Within PBEsol on HSE06 geometries, a W dopant on a Hf site neighboring a Ga dopant on a Hf site in HZO (space group Pc) (polar orthorhombic phase, Hf and Zr in alternate (001) planes, charge -1, spin 1, about C1 symmetry, nucleus: Zr with 7 O at 2.08 to 2.29 Å, 3.38 Å from the atom with the most spin) (remark: hardly checked against measurements for such a metal; the isotropic part lacks core polarization) is found to have a ⁹¹Zr anisotropic hyperfine coupling constant b (A∥ = a + 2b) of -0.56 MHz.